First-principles data

formula & case & functional & remark & result \\
\hline
transition state for the gas-phase silylation reaction SiH(CH3)3 + Si2H6 → CH3Si(CH3)2SiH3 + SiH4 & singlet PES & ωB97X-D3(BJ) & - & Si···H separation in the bond undergoing cleavage 1.73 angstrom; bond order (Mayer) of the Si–H bond undergoing cleavage 0.36; breaking Si-Si bond distance 2.54 angstrom; Mayer bond index of the cleaving Si–Si bond 0.57; forming Si-Si bond distance 2.65 angstrom; forming Si···Si Mayer bond order 0.44 \\
bimolecular gas-phase abstraction step NH2 + SiHCl3 → NH3 + SiCl3 & - & ωB97X-D3(BJ) & - & r(Si–H) of the reacting bond in the first reactant 1.47 angstrom; Mayer bond order in reactant 1 of the Si–H bond involved in the reaction 0.94; net charge on the Si atom in reactant 1 by Hirshfeld partitioning 0.35 e \\
second transition state in the aqueous oxidation of the Si-H bond of Si(OH)2F-H by HO2⁻ & 3 further explicit waters, etchant at 1 mol/L, multistep oxidation; at this point: H-O forms, Si-H breaks and O-O breaks & B3LYP-D4/C-PCM & - & internuclear distance of the scissile Si–H bond to the leaving group 1.581 angstrom; imaginary frequency (absolute value) 685 1/cm \\
silyl-transfer reaction SiH3N(CH3)2 + Si2H6 → CH3N(CH3)SiH2SiH3 + SiH4 in the gas phase & - & ωB97X-D3(BJ) & - & r(Si–H) of the reacting bond in the first reactant 1.49 angstrom; Mayer bond order in reactant 1 of the Si–H bond involved in the reaction 0.95; net charge on the Si atom in reactant 1 by Hirshfeld partitioning 0.34 e; d(Si–Si) of the reacting bond in the second reactant 2.33 angstrom; Mayer bond order of the reacting Si–Si bond in the second reactant 0.95; Hirshfeld partial charge on Si at the reaction site of the second reactant 0.2 e \\
gas-phase oxidative addition MoCp(CO)(NO) + SiH4 → MoH(SiH3)Cp(CO)(NO) & - & ωB97X-D3(BJ) & - & second reactant's reacting Si–H bond length 1.48 angstrom; Mayer bond order of the second reactant's reacting silicon–hydrogen bond 0.96; Si Hirshfeld charge (reactant 2) 0.29 e \\
transition state of the gas-phase oxidative addition MoCp2 + SiH4 → MoH(SiH3)Cp2 & singlet PES & ωB97X-D3(BJ) & spin-contaminated & Si···H separation in the bond undergoing cleavage 1.49 angstrom; bond order (Mayer) of the Si–H bond undergoing cleavage 0.86; bond-forming Mo···Si distance 3.50 angstrom; Mo–Si Mayer bond order (forming bond) 0.12; bond-forming Mo···H distance 2.50 angstrom; Mo–H Mayer bond order (forming bond) 0.09 \\
the third transition state in the aqueous cleavage of the Si-H bond of SiF3-H by HF2⁻ & 3 further explicit waters, etchant at 1 mol/L, associative path; at this point: Si-H breaks and H transfer & B3LYP-D4/C-PCM & - & internuclear distance of the scissile Si–H bond to the leaving group 1.687 angstrom; imaginary frequency (absolute value) 573 1/cm \\
second intermediate in the aqueous cleavage of the Si-H bond of SiH(GeH3)2-H (a cluster model of SiGe) by OH⁻ & 3 further explicit waters, etchant at 1 mol/L, associative path; at this point: with the bond broken and a new group on the center & B3LYP-D4/C-PCM & - & internuclear distance of the scissile Si–H bond to the leaving group 3.480 angstrom; new Si–O bond length 1.649 angstrom; ∠(new bond, bond to LG) 36 ° \\
gaseous SiH3(NHMe) & name: (methylamino)silane & ωB97X-D3(BJ) & - & center–ligand internuclear distance R(Si–H) 1.485 angstrom; R_Si–N 1.718 angstrom; smallest ∠(H–Si–H) 107 °; maximum H–Si–H valence angle 111 °; θ_min(H–Si–N) 108 °; maximum H–Si–N valence angle 115 ° \\
gaseous SiH2(NCMe)⁺ & doublet, cation of: (acetonitrile)dihydridosilicon & ωB97X-D3(BJ) & - & center–ligand internuclear distance R(Si–H) 1.474 angstrom; R_Si–N 1.823 angstrom; angle between two Si–H bonds 118 °; bond angle ∠(H–Si–N) 103 ° \\
entrance-channel complex for gas-phase formation of CH3Si(CH3)2SiH2Cl from SiH(CH3)3 and SiHCl by insertion & multiplicity = 1 & ωB97X-D3(BJ) & - & Si-H bond length (bond that breaks during the reaction) 1.57 angstrom; Mayer bond order for the silicon–hydrogen bond that undergoes cleavage in the reaction 0.57; Si–Si distance (bond formed in the reaction) 2.95 angstrom; Mayer bond index for the Si-Si bond formed by the reaction 0.26; Si–H separation for the bond created by the reaction 1.73 angstrom; Mayer bond order of the new Si–H bond made by the reaction 0.36 \\
the second transition state in the aqueous cleavage of the Si-H bond of SiH(GeH3)F-H (a cluster model of SiGe) by F⁻ & 3 further explicit waters, etchant at 1 mol/L, associative path; at this point: Si-O forms, Si-H breaks and 2 H transfers & B3LYP-D4/C-PCM & - & internuclear distance of the scissile Si–H bond to the leaving group 2.072 angstrom; imaginary frequency (absolute value) 576 1/cm \\
intermediate in the aqueous cleavage of the Si-H bond of SiH(SiH3)2-H (a cluster model of silicon) by HF with acetic acid & 3 further explicit waters, etchant at 1 mol/L, its parts already together, associative path; at this point: adduct & B3LYP-D4/C-PCM & - & internuclear distance of the scissile Si–H bond to the leaving group 1.592 angstrom; new Si–F bond length 1.908 angstrom; ∠(new bond, bond to LG) 178 ° \\
first transition state in the aqueous cleavage of the Si-H bond of Si(OSiH3)2(SiH3)-H (a cluster model of silicon's native oxide) by OH⁻ & 3 further explicit waters, etchant at 1 mol/L, associative path; at this point: Si-O forms and H transfer & B3LYP-D4/C-PCM & - & internuclear distance of the scissile Si–H bond to the leaving group 1.473 angstrom; imaginary frequency (absolute value) 664 1/cm; d(Si–O) of the forming bond 2.628 angstrom; angle θ between the incipient bond and the bond to the leaving group (LG) 72 ° \\
gaseous SiH(NSi2H6)⁺ & doublet, cation of: (disilylamido)hydridosilicon & ωB97X-D3(BJ) & - & center–ligand internuclear distance R(Si–H) 1.496 angstrom; center–ligand internuclear distance R(Si–N) 1.631 angstrom; H-Si-N angle (at the central atom) 119 degrees \\
second transition state in the aqueous cleavage of the Si-H bond of SiH(GeH3)F-H (a cluster model of SiGe) by HF2⁻ & 3 further explicit waters, etchant at 1 mol/L, associative path; at this point: Si-H breaks and H transfer & B3LYP-D4/C-PCM & - & internuclear distance of the scissile Si–H bond to the leaving group 1.874 angstrom; imaginary frequency (absolute value) 534 1/cm \\
second transition state in the aqueous oxidation of the Si-H bond of Si(SiH3)(NH2)(OH)-H (a cluster model of silicon with nitrogen) by H2O2 & 3 further explicit waters, etchant at 1 mol/L, multistep oxidation; at this point: 3 H transfers & B3LYP-D4/C-PCM & - & internuclear distance of the scissile Si–H bond to the leaving group 1.487 angstrom; imaginary frequency (absolute value) 452 1/cm \\
the third transition state in the aqueous cleavage of the Si-H bond of Si-H on the dimer of a nine-atom cage cut from Si(100) and capped with H (a cluster model of silicon) by OH⁻ & 3 further explicit waters, etchant at 1 mol/L, associative path; at this point: H transfer & B3LYP-D4/C-PCM & - & internuclear distance of the scissile Si–H bond to the leaving group 3.366 angstrom; imaginary frequency (absolute value) 1071 1/cm \\
second transition state in the aqueous cleavage of the Si-H bond of SiH(SiH3)2-H (a cluster model of silicon) by water & 4 further explicit waters, in pure water, associative path; at this point: Si-H breaks and 2 H transfers & B3LYP-D4/C-PCM & - & internuclear distance of the scissile Si–H bond to the leaving group 1.695 angstrom; imaginary frequency (absolute value) 497 1/cm \\
gas-phase ligand-exchange reaction SiH2I2 + Al(C2H5)3 → SiHI2CH2CH3 + AlH(C2H5)2 & - & ωB97X-D3(BJ) & - & r(Si–H) of the reacting bond in the first reactant 1.48 angstrom; Mayer bond order in reactant 1 of the Si–H bond involved in the reaction 0.94; net charge on the Si atom in reactant 1 by Hirshfeld partitioning 0.24 e; second reactant's reacting Al–C bond length 1.96 angstrom; Mayer bond order of the second reactant's reacting aluminum–carbon bond 1.03; Al Hirshfeld charge (reactant 2) 0.57 e \\
gas-phase reaction between Si2H6 and SiH2 yielding the insertion product Si3H8 & - & ωB97X-D3(BJ) & - & d(Si–H) of the broken bond in the product 3.16 angstrom; Mayer bond index for the cleaved Si-H bond in the product 0.00; Si-Si distance (new bond in the product) 2.33 Å; Si-Si Mayer bond order (new bond in the product) 0.94; length of the newly formed Si–H bond in the product 1.49 angstrom; MBO(Si–H) for the new bond in the product 0.95 \\
pre-reactive complex for the oxidative addition reaction MoBr4 + SiH4 → MoH(SiH3)Br4 in the gas phase & triplet state & ωB97X-D3(BJ) & - & Si-H bond length (bond that breaks during the reaction) 1.51 angstrom; Mayer bond order for the silicon–hydrogen bond that undergoes cleavage in the reaction 0.68; Mo–Si separation for the bond created by the reaction 3.16 angstrom; Mayer bond order of the new Mo–Si bond made by the reaction 0.19; Mo–H separation for the bond created by the reaction 1.98 angstrom; Mayer bond order of the new Mo–H bond made by the reaction 0.24 \\
the second transition state in the aqueous oxidation of the Si-H bond of Si(OH)2F-H by H2O2 & 3 further explicit waters, etchant at 1 mol/L, multistep oxidation; at this point: H-O forms, Si-H breaks, O-O breaks and 2 H transfers & B3LYP-D4/C-PCM & - & internuclear distance of the scissile Si–H bond to the leaving group 1.538 angstrom; imaginary frequency (absolute value) 551 1/cm \\
gaseous SiH3(SiCl3) & - & PBE0-D3(BJ) & - & interatomic distance between the central silicon atom and the hydrogen atom of the ligand 1.483 angstrom; Si-Si distance (centre to ligand) 2.329 Å; IAO charge on the central Si 0.29 e; atoms-in-molecules (AIM) charge of the central Si atom 2.45 e \\
the gas-phase oxidative addition MoCp(CO)(NO) + SiH2Cl2 → MoH(SiHCl2)Cp(CO)(NO) & - & ωB97X-D3(BJ) & - & second reactant's reacting Si–H bond length 1.47 angstrom; Mayer bond order of the second reactant's reacting silicon–hydrogen bond 0.94; Si Hirshfeld charge (reactant 2) 0.35 e \\
gas-phase SiH2Cl2 activation by Co(CH2CHCH2)(CO)2 through oxidative addition to yield CoH(CH2CHCH2)(SiHCl2)(CO)2 & - & ωB97X-D3(BJ) & a species has a lower, rearranged form; the bond is only partly broken in the product & d(Si–H) of the broken bond in the product 1.94 angstrom; Mayer bond index for the cleaved Si-H bond in the product 0.25; length of the newly formed Co–Si bond in the product 2.20 angstrom; MBO(Co–Si) for the new bond in the product 0.79; length of the newly formed Co–H bond in the product 1.49 angstrom; MBO(Co–H) for the new bond in the product 0.61 \\
transition state in the aqueous oxidation of the Si-H bond of SiH(GeH3)2-H (a cluster model of SiGe) by peracetic acid & 3 further explicit waters, etchant at 1 mol/L, one-step oxidation; at this point: Si-O forms, H-O forms, Si-H breaks, O-O breaks and 2 H transfers & B3LYP-D4/C-PCM & - & internuclear distance of the scissile Si–H bond to the leaving group 1.592 angstrom; imaginary frequency (absolute value) 786 1/cm; d(Si–O) of the forming bond 2.890 angstrom; angle θ between the incipient bond and the bond to the leaving group (LG) 11 ° \\
reactant complex of the gas-phase oxidative addition Ru(tmm)(CO)2 + SiH2Cl2 → RuH(SiHCl2)(tmm)(CO)2 & singlet; tmm: trimethylenemethane & ωB97X-D3(BJ) & - & Si-H bond length (bond that breaks during the reaction) 1.47 angstrom; Mayer bond order for the silicon–hydrogen bond that undergoes cleavage in the reaction 0.95; Ru–Si separation for the bond created by the reaction 3.34 angstrom; Mayer bond order of the new Ru–Si bond made by the reaction 0.05; Ru–H separation for the bond created by the reaction 3.40 angstrom; Mayer bond order of the new Ru–H bond made by the reaction 0.00 \\
gas-phase reaction between SiH2Cl2 and SiH2 yielding the insertion product SiH3SiHCl2 & - & ωB97X-D3(BJ) & - & r(Si–H) of the reacting bond in the first reactant 1.47 angstrom; Mayer bond order in reactant 1 of the Si–H bond involved in the reaction 0.94; net charge on the Si atom in reactant 1 by Hirshfeld partitioning 0.35 e \\
gas-phase ligand-exchange reaction SiH(CH3)3 + Al(CH3)3 → Si(CH3)4 + AlH(CH3)2 & - & ωB97X-D3(BJ) & - & r(Si–H) of the reacting bond in the first reactant 1.49 angstrom; Mayer bond order in reactant 1 of the Si–H bond involved in the reaction 0.94; net charge on the Si atom in reactant 1 by Hirshfeld partitioning 0.36 e; second reactant's reacting Al–C bond length 1.96 angstrom; Mayer bond order of the second reactant's reacting aluminum–carbon bond 1.05; Al Hirshfeld charge (reactant 2) 0.59 e \\
gas-phase ligand-exchange reaction Si(CH3)4 + Si2H6 → SiH(CH3)3 + CH3SiH2SiH3 & - & ωB97X-D3(BJ) & - & Si-H distance (new bond, first product) 1.49 angstrom; Si-H Mayer BO (bond formed, product 1) 0.94; Hirshfeld charge of Si in the first product 0.36 e; length of the new silicon–carbon bond in the second reaction product 1.88 angstrom; Mayer bond order between the newly bonded Si and C atoms in the second product 1.11; Hirshfeld charge of the reaction-site Si atom in the second product 0.23 e \\
gas-phase insertion transition state [SiH2(CH3)2···SiH2]‡ leading to CH3SiH(CH3)SiH3 & singlet channel, step 2 out of 2 & ωB97X-D3(BJ) & - & Si-H bond length (bond that breaks during the reaction) 1.65 angstrom; Mayer bond order for the silicon–hydrogen bond that undergoes cleavage in the reaction 0.48; Si–Si distance (bond formed in the reaction) 2.49 angstrom; Mayer bond index for the Si-Si bond formed by the reaction 0.59; Si–H separation for the bond created by the reaction 1.68 angstrom; Mayer bond order of the new Si–H bond made by the reaction 0.47 \\